Relaxed structures from a DFT study of a Si dangling bond (backed by three Si) near the interface of SiO2 on Si(001)

They can include metastable forms and reference structures, such as a clean host or a free molecule. Learned potentials proposed many of the starting structures, and made any amorphous part.

A reaction's end (H8O87Si166), relaxed in r2SCAN:
261
Lattice="12.1738 0 0 0 12.1738 0 -0.3008 0.1299 29.8115" pbc="T T T"
O 0.971 8.325 0.008
O 5.975 6.077 0.107
Si 9.363 11.263 0.122
O 3.792 1.389 0.219
Si 2.464 8.951 0.413
Si 2.243 0.928 0.547
O 10.419 10.097 0.479
Si 4.486 5.555 0.64
Si 11.73 7.684 0.646
Si 7.118 10.577 0.635
Si 5.274 1.922 0.693
Si 11.93 3.927 0.743
Si 7.461 6.628 0.681
Si 9.573 3.29 0.88
O 9.895 0.307 1.031
Si 2.32 10.986 1.686
Si 3.52 7.342 1.83
Si 6.113 0.09 1.926
Si 7.203 8.599 1.94
Si 10.909 9.443 1.927
Si 1.117 2.443 1.965
Si 8.425 4.97 2.031
Si 12.101 5.878 2.006
Si 4.824 3.739 2.07
Si 9.676 1.411 2.225
Si 5.326 8.016 3.247
Si 0.515 10.424 3.171
Si 4.174 11.568 3.15
Si 2.925 3.145 3.323
Si 1.767 6.65 3.271
Si 9.041 9.103 3.335
Si 7.809 0.704 3.432
Si 6.65 4.29 3.406
Si 10.245 5.564 3.398
Si 11.587 1.791 3.465
Si 3.549 1.226 4.57
Si 5.996 6.183 4.643
Si 1.127 8.558 4.552
Si 4.751 9.811 4.634
Si 10.877 3.688 4.704
Si 2.367 4.923 4.729
Si 8.443 10.974 4.67
Si -0.045 12.116 4.732
Si 7.206 2.49 4.791
Si 9.65 7.354 4.767
Si 1.783 0.615 6.026
Si 5.335 1.84 6.026
Si 4.205 5.534 6.043
Si 11.522 7.977 6.026
Si 2.931 9.164 5.981
Si 6.596 10.377 6.013
Si 9.065 3.079 6.086
Si 0.523 4.313 6.055
Si 7.8 6.742 6.065
Si 10.261 11.563 6.052
Si 9.669 1.234 7.404
Si 1.144 2.461 7.375
Si 4.778 3.682 7.387
Si 8.429 4.91 7.419
Si -0.072 6.142 7.398
Si 3.569 7.36 7.383
Si 7.204 8.567 7.413
Si 10.878 9.762 7.424
Si 2.359 10.972 7.39
Si 5.987 12.201 7.384
Si 7.823 0.642 8.74
Si 11.495 1.862 8.75
Si 2.958 3.084 8.746
Si 6.6 4.277 8.764
Si 10.27 5.527 8.754
Si 1.754 6.732 8.753
Si 5.389 7.945 8.773
Si 9.042 9.149 8.777
Si 0.53 10.399 8.764
Si 4.174 11.578 8.755
Si -0.075 0.058 10.124
Si 3.562 1.251 10.098
Si 7.233 2.463 10.12
Si 10.897 3.697 10.112
Si 2.372 4.904 10.118
Si 5.986 6.099 10.138
Si 9.636 7.309 10.141
Si 1.123 8.553 10.099
Si 4.785 9.77 10.124
Si 8.434 11.001 10.107
Si 2.948 9.141 11.45
Si 1.746 0.664 11.489
Si 5.392 1.849 11.453
Si 9.062 3.106 11.473
Si 0.567 4.281 11.478
Si 4.169 5.5 11.526
Si 7.814 6.682 11.515
Si 11.478 7.929 11.463
Si 6.61 10.398 11.469
Si 10.258 11.629 11.462
Si 9.679 1.3 12.828
Si -0.034 6.104 12.818
Si 7.187 8.551 12.797
Si 10.831 9.768 12.774
Si 2.333 10.964 12.777
Si 5.996 12.226 12.835
Si 1.186 2.487 12.898
Si 4.807 3.642 12.855
Si 8.445 4.867 12.926
Si 3.531 7.351 12.862
Si 8.99 9.199 14.128
Si 0.499 10.325 14.096
Si 4.142 11.553 14.14
Si 7.829 0.749 14.168
Si 11.496 1.904 14.217
Si 10.356 5.513 14.195
Si 5.373 7.98 14.176
Si 3.052 3.013 14.293
Si 6.578 4.227 14.288
Si 1.736 6.699 14.259
Si 9.721 7.404 15.446
Si 8.37 11.067 15.445
Si -0.1 12.154 15.423
Si 5.976 6.165 15.502
Si 3.593 1.103 15.635
Si 10.924 3.712 15.645
Si 2.507 4.893 15.609
Si 1.05 8.548 15.57
Si 4.775 9.783 15.563
Si 7.151 2.393 15.757
Si 7.944 6.591 16.663
Si 10.281 11.443 16.73
Si 1.776 0.105 16.809
Si 2.83 9.355 16.831
Si 6.444 10.926 16.79
Si 8.891 3.554 16.896
Si 0.685 4.325 16.933
Si 11.25 8.467 16.899
Si 5.542 1.047 17.008
Si 4.305 5.574 17.029
O 8.294 5.065 17.145
O 10.733 9.963 17.27
O 2.324 10.825 17.335
O 0.399 5.786 17.598
H 4.795 4.351 17.734
H 10.037 0.158 17.898
O 7.847 7.622 17.925
O 1.261 0.772 18.203
O 1.048 3.362 18.205
O 3.066 8.427 18.178
O 6.893 10.161 18.189
O 9.233 3.101 18.437
O 11.347 7.848 18.409
Si 4.142 7.303 18.666
Si 11.714 6.346 18.844
Si 7.029 8.676 18.828
Si 1.591 2.097 19.048
O 10.375 5.468 18.994
O 5.535 8.079 18.976
Si 4.613 1.344 19.209
O 3.202 2.188 19.242
Si 9.673 4.15 19.602
O 4.336 12.02 19.815
O 3.715 6.72 20.146
O 5.624 2.138 20.2
O 0.43 6.323 20.173
O 7.832 8.808 20.221
O 8.405 4.64 20.448
O 0.796 1.975 20.454
O 10.767 3.416 20.502
H 2.142 11.003 20.591
O 6.07 5.72 20.804
O 10.595 0.871 21.142
O 8.004 1.468 21.077
H 2.418 7.956 21.104
O 8.725 11.139 21.127
Si 3.47 11.388 21.06
Si 11.545 2.194 21.18
Si 4.706 6.358 21.401
Si 6.555 2.028 21.517
Si 7.27 4.924 21.536
Si 8.126 9.694 21.542
Si 9.113 0.437 21.645
Si 0.546 6.932 21.66
O 4.216 10.099 21.692
O 1.728 8.025 21.773
O 6.733 3.515 22.131
O 11.327 7.64 22.053
O 3.35 0.35 22.212
O 5.071 7.701 22.211
O 4 5.244 22.33
O 6.73 9.825 22.334
O 9.202 9.024 22.525
O 5.868 1.069 22.64
O 0.782 5.659 22.634
Si 5.243 9.26 22.603
O 11.797 2.648 22.715
O 7.776 5.838 22.776
Si 4.342 1.133 23.213
O 3.905 2.682 23.168
O 9.963 4.556 23.192
Si 10.399 8.224 23.225
O 9.026 0.527 23.264
Si 3.881 4.228 23.585
Si 11.011 3.51 23.83
Si 8.956 5.639 23.866
O 9.754 7.02 24.105
Si 1.085 5.305 24.171
O 11.294 9.137 24.227
O 4.991 9.427 24.204
O 2.456 4.488 24.294
O 11.307 0.207 24.445
Si 9.862 0.909 24.58
O 4.252 0.454 24.689
O 10.132 2.501 24.742
O -0.096 4.329 24.735
O 5.049 4.506 24.676
O 1.148 6.669 25.016
O 1.708 11.976 24.959
O 4.805 7.047 25.132
O 8.404 5.089 25.27
Si 5.44 8.497 25.46
O 7.067 8.485 25.619
Si 0.23 12.137 25.597
Si 11.181 9.365 25.836
Si 3.093 12.269 25.764
O 9.091 0.462 25.904
Si 4.959 5.613 25.857
O 9.59 9.414 26.098
O -0.239 10.737 26.3
O 0.311 1.306 26.546
Si 1.127 7.371 26.471
O 2.268 8.516 26.505
O 11.869 8.121 26.634
Si 8.073 9.275 26.626
O 2.901 1.383 26.737
H 10.458 3.034 26.656
O 6.297 5.745 26.733
O 3.322 10.997 26.73
Si 7.774 5.078 26.756
O 3.686 5.243 26.765
O 7.461 10.768 26.783
O 4.824 8.963 26.889
H 11.178 4.297 27.075
O 7.45 3.57 27.216
Si 8.274 12.108 27.179
Si 3.33 9.473 27.262
O 10.507 3.676 27.374
Si 1.545 1.92 27.456
O 1.748 3.543 27.599
O 1.379 6.187 27.569
O 7.253 1.045 27.729
O 8.714 5.95 27.744
Si 2.484 4.996 27.806
O 8.166 8.531 28.056
Si 7.256 2.513 28.409
O 9.309 11.745 28.366
Si 8.729 7.192 28.803
O 3.019 9.381 28.849
O 1.25 1.212 28.885
O 5.843 2.599 29.214
H -0.032 4.349 29.202
H 6.038 10.493 29.199
O 3.159 5.157 29.272
O 10.264 7.441 29.333
O 8.495 2.746 29.406

A reaction's end (H8O87Si166), relaxed in r2SCAN:
261
Lattice="12.1738 0 0 0 12.1738 0 -0.3008 0.1299 29.8115" pbc="T T T"
O 0.962 8.309 0.014
O 5.961 6.073 0.103
Si 9.365 11.262 0.117
O 3.809 1.39 0.219
Si 2.457 8.941 0.398
Si 2.255 0.932 0.53
O 10.425 10.109 0.496
Si 4.472 5.551 0.638
Si 7.117 10.574 0.63
Si 5.286 1.923 0.705
Si 7.448 6.623 0.672
Si 11.724 7.67 0.653
Si 11.874 3.966 0.781
Si 9.527 3.299 0.938
O 9.867 0.331 1.009
Si 2.317 10.985 1.669
Si 3.511 7.341 1.829
Si 6.11 0.082 1.93
Si 1.11 2.451 1.934
Si 7.198 8.596 1.934
Si 10.909 9.437 1.935
Si 4.814 3.74 2.074
Si 8.39 4.987 2.062
Si 12.082 5.894 2.063
Si 9.646 1.4 2.235
Si 4.164 11.566 3.145
Si 5.318 8.016 3.245
Si 0.516 10.427 3.168
Si 2.909 3.145 3.315
Si 1.766 6.662 3.29
Si 9.034 9.1 3.337
Si 7.793 0.69 3.447
Si 11.576 1.802 3.446
Si 6.623 4.295 3.428
Si 10.216 5.571 3.428
Si 3.539 1.227 4.565
Si 1.123 8.569 4.562
Si 4.743 9.812 4.633
Si 10.864 3.686 4.709
Si 2.359 4.921 4.732
Si 5.978 6.19 4.657
Si 8.434 10.965 4.68
Si 12.122 12.126 4.722
Si 7.195 2.488 4.797
Si 9.632 7.364 4.788
Si 1.774 0.619 6.024
Si 5.323 1.84 6.029
Si 11.515 7.984 6.032
Si 2.927 9.17 5.988
Si 6.585 10.374 6.02
Si 10.258 11.567 6.049
Si 9.053 3.077 6.092
Si 0.513 4.314 6.056
Si 4.191 5.536 6.053
Si 7.782 6.747 6.079
Si 9.661 1.233 7.407
Si 1.135 2.463 7.376
Si 4.769 3.682 7.392
Si 8.419 4.91 7.424
Si 12.092 6.144 7.4
Si 3.556 7.362 7.391
Si 7.19 8.57 7.426
Si 10.872 9.769 7.428
Si 2.351 10.978 7.392
Si 5.977 12.201 7.387
Si 7.814 0.642 8.743
Si 2.948 3.085 8.749
Si 11.487 1.864 8.751
Si 6.591 4.277 8.769
Si 10.261 5.529 8.757
Si 1.743 6.734 8.758
Si 5.376 7.946 8.782
Si 9.034 9.154 8.78
Si 0.523 10.403 8.768
Si 4.165 11.582 8.759
Si -0.082 0.061 10.127
Si 3.554 1.254 10.103
Si 7.226 2.463 10.123
Si 10.889 3.7 10.114
Si 2.364 4.906 10.121
Si 5.978 6.099 10.143
Si 9.628 7.312 10.143
Si 1.113 8.556 10.103
Si 4.774 9.774 10.129
Si 8.426 11.003 10.111
Si 1.738 0.667 11.493
Si 5.385 1.85 11.456
Si 9.055 3.108 11.475
Si 0.559 4.282 11.481
Si 4.161 5.501 11.53
Si 7.807 6.684 11.517
Si 11.47 7.931 11.467
Si 2.938 9.144 11.455
Si 6.602 10.4 11.473
Si 10.251 11.631 11.465
Si 9.674 1.303 12.831
Si -0.041 6.107 12.82
Si 7.179 8.553 12.799
Si 10.824 9.772 12.778
Si 2.323 10.966 12.781
Si 5.989 12.228 12.838
Si 1.179 2.489 12.902
Si 4.801 3.643 12.858
Si 8.439 4.87 12.928
Si 3.524 7.353 12.865
Si 8.983 9.201 14.131
Si 0.491 10.328 14.102
Si 4.134 11.553 14.142
Si 7.823 0.752 14.17
Si 11.489 1.906 14.222
Si 10.35 5.514 14.198
Si 5.366 7.982 14.178
Si 3.045 3.015 14.294
Si 6.572 4.23 14.289
Si 1.729 6.701 14.262
Si 9.715 7.406 15.448
Si 8.364 11.07 15.447
Si -0.106 12.157 15.43
Si 5.971 6.167 15.503
Si 3.587 1.104 15.636
Si 10.919 3.715 15.65
Si 2.502 4.894 15.609
Si 1.044 8.55 15.573
Si 4.768 9.785 15.565
Si 7.148 2.397 15.757
Si 7.938 6.595 16.664
Si 10.274 11.444 16.735
Si 1.773 0.107 16.814
Si 2.824 9.356 16.836
Si 6.438 10.931 16.789
Si 8.885 3.558 16.902
Si 0.682 4.328 16.935
Si 11.243 8.468 16.902
Si 5.538 1.052 17.003
Si 4.3 5.575 17.03
O 8.288 5.069 17.148
O 10.725 9.964 17.273
O 2.317 10.826 17.339
O 0.399 5.791 17.595
H 4.791 4.35 17.733
H 10.028 0.159 17.903
O 7.842 7.629 17.923
O 1.264 0.777 18.208
O 1.047 3.366 18.207
O 3.059 8.425 18.181
O 6.886 10.166 18.188
O 9.226 3.105 18.442
O 11.341 7.849 18.411
Si 4.138 7.303 18.668
Si 11.715 6.347 18.844
Si 7.023 8.681 18.826
O 10.379 5.466 18.992
O 5.53 8.084 18.973
Si 1.595 2.103 19.052
Si 4.618 1.352 19.202
O 3.207 2.197 19.241
Si 9.676 4.15 19.607
O 4.341 12.026 19.803
O 3.72 6.715 20.148
O 5.638 2.143 20.186
O 0.435 6.325 20.169
O 7.826 8.815 20.218
O 0.804 1.98 20.459
O 10.773 3.413 20.5
O 8.416 4.648 20.457
H 2.15 11.002 20.584
O 6.083 5.733 20.809
O 10.605 0.87 21.143
O 8.02 1.481 21.077
H 2.423 7.947 21.111
O 8.721 11.147 21.12
Si 3.476 11.397 21.05
Si 11.551 2.195 21.186
Si 4.714 6.362 21.404
Si 6.566 2.034 21.506
Si 7.277 4.931 21.542
Si 8.131 9.699 21.538
Si 9.121 0.439 21.646
Si 0.557 6.913 21.665
O 4.23 10.116 21.69
O 1.736 8.01 21.782
O 6.733 3.519 22.126
O 11.339 7.616 22.07
O 3.352 0.369 22.193
O 5.069 7.711 22.207
O 4.019 5.243 22.336
O 6.742 9.822 22.344
O 9.221 9.028 22.501
O 5.875 1.071 22.621
O 0.802 5.625 22.617
Si 5.248 9.268 22.602
O 11.801 2.651 22.718
O 7.781 5.835 22.79
Si 4.353 1.135 23.2
O 3.916 2.685 23.186
O 9.992 4.582 23.193
Si 10.408 8.23 23.223
O 9.035 0.517 23.264
Si 3.899 4.233 23.596
Si 11.018 3.513 23.839
Si 8.974 5.648 23.869
O 9.745 7.043 24.115
Si 1.093 5.298 24.165
O 11.296 9.157 24.217
O 4.985 9.433 24.201
O 2.481 4.509 24.313
O 11.32 0.235 24.444
Si 9.866 0.923 24.58
O 4.276 0.428 24.662
O 10.108 2.515 24.725
O -0.076 4.317 24.738
O 5.075 4.509 24.681
O 1.729 11.967 24.947
O 1.133 6.688 24.97
O 4.818 7.048 25.122
O 8.437 5.088 25.279
Si 5.446 8.501 25.451
O 7.074 8.501 25.591
Si 0.251 12.149 25.583
Si 3.122 12.251 25.743
Si 11.193 9.381 25.828
O 9.092 0.446 25.895
Si 4.978 5.62 25.858
O 9.602 9.427 26.1
O -0.229 10.755 26.291
Si 1.145 7.389 26.426
O 2.28 8.544 26.44
O 0.36 1.318 26.528
O 11.888 8.138 26.619
Si 8.084 9.265 26.614
O 2.956 1.368 26.715
Si 7.775 5.073 26.747
O 6.324 5.774 26.729
O 3.351 10.993 26.723
O 3.738 5.237 26.794
O 7.472 10.755 26.813
O 4.835 8.95 26.888
H 10.631 2.991 27.064
O 7.45 3.558 27.193
Si 3.337 9.466 27.241
Si 8.296 12.099 27.181
Si 1.607 1.921 27.425
O 1.804 3.538 27.539
O 1.446 6.224 27.516
H 10.223 3.044 27.685
O 7.29 1.042 27.755
Si 2.495 5.005 27.795
O 8.757 5.862 27.773
O 8.17 8.461 28.012
H 11.596 4.144 28.32
Si 7.273 2.519 28.41
O 9.337 11.733 28.364
Si 8.735 7.149 28.797
O 3 9.357 28.824
O 1.286 1.231 28.86
O -0.191 4.592 29.077
O 5.874 2.6 29.235
H 6.031 10.49 29.197
O 3.141 5.151 29.278
O 10.253 7.433 29.347
O 8.533 2.821 29.374

A reaction's end (H8O87Si166), relaxed in r2SCAN:
261
Lattice="12.1738 0 0 0 12.1738 0 -0.3008 0.1299 29.8115" pbc="T T T"
O 0.971 8.325 0.009
O 5.975 6.077 0.107
Si 9.363 11.264 0.122
O 3.792 1.389 0.219
Si 2.464 8.951 0.413
Si 2.242 0.928 0.547
O 10.419 10.096 0.479
Si 4.486 5.555 0.64
Si 11.73 7.684 0.647
Si 7.119 10.577 0.635
Si 5.273 1.922 0.693
Si 11.928 3.927 0.744
Si 7.461 6.628 0.681
Si 9.572 3.289 0.882
O 9.896 0.306 1.033
Si 2.32 10.986 1.686
Si 3.52 7.342 1.83
Si 6.113 0.09 1.926
Si 7.202 8.599 1.94
Si 10.909 9.443 1.927
Si 1.116 2.443 1.965
Si 8.424 4.97 2.032
Si 12.101 5.878 2.007
Si 4.823 3.739 2.07
Si 9.675 1.41 2.226
Si 4.174 11.568 3.15
Si 5.325 8.016 3.247
Si 0.515 10.424 3.171
Si 2.924 3.145 3.323
Si 1.767 6.65 3.271
Si 9.041 9.103 3.335
Si 7.809 0.704 3.432
Si 6.649 4.29 3.406
Si 10.244 5.564 3.399
Si 11.587 1.792 3.465
Si 3.548 1.226 4.57
Si 5.995 6.183 4.643
Si 1.126 8.558 4.552
Si 4.751 9.812 4.634
Si 10.876 3.688 4.705
Si 2.367 4.923 4.729
Si 8.442 10.974 4.67
Si -0.046 12.116 4.732
Si 7.205 2.491 4.792
Si 9.649 7.354 4.767
Si 1.782 0.615 6.026
Si 5.334 1.841 6.026
Si 4.205 5.534 6.043
Si 11.522 7.978 6.026
Si 2.931 9.165 5.981
Si 6.596 10.377 6.013
Si 9.064 3.079 6.086
Si 0.522 4.313 6.055
Si 7.799 6.743 6.065
Si 10.261 11.563 6.052
Si 9.669 1.234 7.404
Si 1.143 2.461 7.375
Si 4.777 3.682 7.387
Si 8.428 4.91 7.419
Si -0.073 6.142 7.398
Si 3.568 7.36 7.383
Si 7.203 8.567 7.413
Si 10.878 9.762 7.424
Si 2.358 10.972 7.39
Si 5.987 12.201 7.384
Si 7.823 0.642 8.741
Si 11.494 1.862 8.75
Si 2.957 3.084 8.746
Si 6.599 4.277 8.764
Si 10.27 5.527 8.755
Si 1.754 6.732 8.753
Si 5.388 7.945 8.773
Si 9.041 9.149 8.777
Si 0.53 10.399 8.764
Si 4.173 11.579 8.755
Si -0.076 0.058 10.124
Si 3.562 1.251 10.098
Si 7.232 2.463 10.12
Si 10.896 3.697 10.112
Si 2.372 4.904 10.118
Si 5.986 6.099 10.138
Si 9.635 7.309 10.141
Si 1.123 8.553 10.099
Si 4.784 9.771 10.124
Si 8.434 11.001 10.107
Si 2.947 9.141 11.45
Si 1.746 0.664 11.489
Si 5.391 1.849 11.453
Si 9.061 3.107 11.473
Si 0.567 4.281 11.478
Si 4.169 5.5 11.526
Si 7.813 6.682 11.515
Si 11.478 7.929 11.463
Si 6.61 10.399 11.469
Si 10.257 11.629 11.463
Si 9.678 1.3 12.828
Si -0.035 6.105 12.818
Si 7.187 8.551 12.797
Si 10.83 9.769 12.775
Si 2.332 10.964 12.777
Si 5.995 12.226 12.835
Si 1.186 2.487 12.898
Si 4.807 3.642 12.856
Si 8.444 4.867 12.926
Si 3.531 7.351 12.862
Si 8.99 9.199 14.128
Si 0.499 10.325 14.096
Si 4.141 11.553 14.14
Si 7.828 0.749 14.168
Si 11.495 1.904 14.217
Si 10.355 5.513 14.195
Si 5.373 7.98 14.176
Si 3.051 3.014 14.293
Si 6.577 4.227 14.289
Si 1.736 6.699 14.259
Si 9.72 7.404 15.447
Si 8.37 11.068 15.445
Si -0.1 12.155 15.423
Si 5.976 6.165 15.502
Si 3.593 1.103 15.635
Si 10.924 3.712 15.645
Si 2.507 4.893 15.609
Si 1.05 8.548 15.57
Si 4.775 9.783 15.563
Si 7.151 2.393 15.757
Si 7.944 6.591 16.663
Si 10.281 11.443 16.73
Si 1.776 0.105 16.809
Si 2.83 9.356 16.832
Si 6.444 10.926 16.79
Si 8.891 3.554 16.897
Si 0.685 4.326 16.933
Si 11.25 8.467 16.899
Si 5.541 1.046 17.008
Si 4.305 5.574 17.03
O 8.295 5.065 17.146
O 10.733 9.963 17.27
O 2.323 10.826 17.335
O 0.399 5.787 17.598
H 4.795 4.351 17.735
H 10.036 0.159 17.898
O 7.847 7.622 17.926
O 1.26 0.773 18.203
O 1.048 3.363 18.205
O 3.065 8.428 18.179
O 6.893 10.161 18.189
O 9.235 3.102 18.437
O 11.346 7.848 18.409
Si 4.141 7.304 18.666
Si 11.715 6.347 18.844
Si 7.029 8.676 18.828
Si 1.591 2.098 19.048
O 10.377 5.469 18.996
O 5.535 8.08 18.976
Si 4.614 1.344 19.209
O 3.202 2.188 19.242
Si 9.673 4.15 19.603
O 4.337 12.019 19.815
O 3.715 6.721 20.147
O 5.625 2.138 20.2
O 0.433 6.326 20.173
O 7.832 8.809 20.221
O 8.405 4.64 20.447
O 0.796 1.976 20.454
O 10.767 3.416 20.504
H 2.142 11.002 20.591
O 6.07 5.72 20.804
O 10.596 0.871 21.142
O 8.005 1.468 21.076
H 2.418 7.958 21.108
O 8.726 11.139 21.129
Si 3.47 11.388 21.059
Si 11.545 2.193 21.18
Si 4.706 6.358 21.401
Si 6.556 2.028 21.517
Si 7.27 4.924 21.535
Si 8.126 9.694 21.543
Si 9.113 0.437 21.645
Si 0.547 6.933 21.661
O 4.216 10.099 21.693
O 1.728 8.025 21.776
O 6.733 3.514 22.13
O 11.327 7.639 22.052
O 3.351 0.35 22.212
O 5.071 7.701 22.212
O 4 5.243 22.33
O 6.73 9.825 22.334
O 9.201 9.023 22.525
O 5.869 1.069 22.639
O 0.781 5.658 22.633
Si 5.243 9.26 22.604
O 11.798 2.647 22.715
O 7.777 5.838 22.776
Si 4.343 1.133 23.213
O 3.906 2.682 23.168
O 9.963 4.555 23.192
Si 10.399 8.223 23.224
O 9.026 0.529 23.264
Si 3.881 4.228 23.585
Si 11.012 3.51 23.83
Si 8.957 5.638 23.866
O 9.754 7.019 24.106
Si 1.085 5.304 24.17
O 11.294 9.136 24.226
O 4.991 9.427 24.204
O 2.457 4.488 24.294
O 11.307 0.207 24.444
Si 9.862 0.909 24.58
O 4.253 0.454 24.688
O 10.133 2.501 24.743
O -0.095 4.329 24.735
O 5.05 4.506 24.675
O 1.149 6.669 25.014
O 1.709 11.976 24.958
O 4.806 7.047 25.133
O 8.404 5.088 25.27
Si 5.441 8.497 25.46
O 7.067 8.486 25.619
Si 0.231 12.137 25.596
Si 11.182 9.364 25.836
Si 3.094 12.268 25.763
O 9.092 0.461 25.904
Si 4.959 5.613 25.858
O 9.591 9.413 26.098
O -0.238 10.737 26.299
O 0.313 1.305 26.545
Si 1.128 7.371 26.47
O 2.27 8.515 26.504
H 10.458 3.039 26.646
O 11.87 8.12 26.634
Si 8.073 9.275 26.626
O 2.902 1.382 26.736
O 6.297 5.744 26.734
O 3.322 10.997 26.729
Si 7.775 5.078 26.756
O 3.687 5.242 26.765
O 7.462 10.768 26.783
O 4.825 8.963 26.89
H 11.179 4.293 27.087
O 7.452 3.57 27.217
Si 8.275 12.109 27.179
Si 3.331 9.473 27.262
O 10.508 3.666 27.376
Si 1.546 1.919 27.456
O 1.748 3.543 27.599
O 1.379 6.186 27.567
O 7.253 1.045 27.728
O 8.716 5.949 27.744
Si 2.484 4.995 27.805
O 8.166 8.53 28.056
Si 7.256 2.513 28.409
O 9.309 11.746 28.367
Si 8.729 7.192 28.803
O 3.018 9.381 28.849
O 1.251 1.212 28.884
O 5.842 2.598 29.213
H -0.037 4.35 29.202
H 6.039 10.494 29.197
O 3.158 5.157 29.271
O 10.264 7.441 29.333
O 8.493 2.746 29.409
